According to RPBE on rescaled r2SCAN geometries, an isolated [100] nanowire with a diameter of 0.44 nm, made of niobium arsenide in I4₁md, #109 (modeled as a periodic NbAs₂ cell of 3 atoms) (remark: not checked against measurements) has an energy ΔE above the bulk crystal at T = 0 K with a gray arsenic reservoir for atoms in excess of stoichiometry of 1.160 eV per atom and an excess energy normalised to nominal surface area (T = 0 K, μ of extra atoms taken from grey As) of 1.14 J/m2.